Simulation summary

Q: What does r²SCAN give for Ge2Nb3SiTi3 [P-62m]?
A: The imaginary part of the interband dielectric function at 3 eV is 14 and the imaginary part of the interband dielectric function at 5 eV is 10.